Computed values

formula, symmetry, case, method, result
Ba3Hf2S7, I4/mmm, holes, HSE06+SOC, highest power factor normalised by the relaxation time at 300 K with a Seebeck coefficient of magnitude no less than 100 microvolts per K 9.4 ×10¹⁰ W/(m K² s)
CuBiBaSe₃, P2₁/m, -, r²SCAN+rVV10 and r²SCAN, effective mass of the electron polaron 0.46 m0